Computed values

r2SCAN meta-GGA run on amorphous-phase Ti₄₂Si₈N₅₀, without spin, neighbours within 0.45 Å of the summed covalent radii (remark: a learned potential made the glass) finished: mean number of Si neighbours of Ti = 0.81, mean number of Ti neighbours of Ti = 8.75